Calculated properties

According to PBEsol, tetragonal IrNi3CuAl5 in No. 99 (remark: without LO-TO splitting) has a highest zone-center phonon frequency of 406 cm-1. According to MACE-MPA-0 (machine-learned potential), Hf2Co3Si4 in P21/c (remark: without LO-TO splitting) has a highest zone-center phonon frequency of 424 cm-1. At the PBEsol level, tetragonal BaYPt2 in No. 123 (remark: without LO-TO splitting) shows a highest zone-center phonon frequency of 178 cm-1. At the PET-OMat-S (machine-learned potential) level, ScNiCu in I4mm (remark: without LO-TO splitting) shows a highest zone-center phonon frequency of 255 cm-1. According to PET-OMat-S (machine-learned potential), orthorhombic Pb3ZnSTe3 in No. 38 (remark: without LO-TO splitting) has a highest zone-center phonon frequency of 202 cm-1. At the EAM (force field) level, Ta2MoCo9 in P-3m1 (remark: without LO-TO splitting) shows a highest zone-center phonon frequency of 292 cm-1. According to PET-OMAD-S (machine-learned potential), La2Pt2Au in P4/mbm (remark: without LO-TO splitting) has a highest zone-center phonon frequency of 157 cm-1. At the EAM (force field) level, rhombohedral Ag5Cu2 in No. 166 (remark: without LO-TO splitting) shows a highest zone-center phonon frequency of 231 cm-1. According to PBEsol, monoclinic Hf3Se4 in No. 12 (remark: without LO-TO splitting) has a highest zone-center phonon frequency of 232 cm-1. According to PBEsol, Ca3RhIn3Ge2 in P-62m (remark: without LO-TO splitting) has a highest zone-center phonon frequency of 203 cm-1. At the PBEsol level, tetragonal CaMgLa2 in No. 99 (remark: without LO-TO splitting) shows a highest zone-center phonon frequency of 194 cm-1. According to PBEsol, monoclinic Au3Cu2 in No. 12 (remark: without LO-TO splitting) has a highest zone-center phonon frequency of 184 cm-1. According to PBEsol, hexagonal Ag3Zn3In in No. 176 (remark: without LO-TO splitting) has a highest zone-center phonon frequency of 174 cm-1. At the PET-OMAD-S (machine-learned potential) level, ScVB4 in P6/mmm (remark: without LO-TO splitting) shows a highest zone-center phonon frequency of 852 cm-1. At the PBEsol level, trigonal Ni3Cu5In4 in No. 164 (remark: without LO-TO splitting) shows a highest zone-center phonon frequency of 216 cm-1. At the MACE-MPA-0+D3(BJ) (machine-learned potential) level, rhombohedral Al4NP3 in No. 160 (remark: without LO-TO splitting) shows a highest zone-center phonon frequency of 677 cm-1.